Computed values

* underdense amorphous InGaZnO₄ of density 5.24 g/cm³, O atom (bonded to 2 In and 2 Zn at 2.00 to 2.26 Å), defect-free, melt-quenched sample 2: HSE06 on r2SCAN geometries (remark: such values missed their lab check; a learned potential made the glass) ¹⁷O quadrupolar coupling constant C_Q -3.76 MHz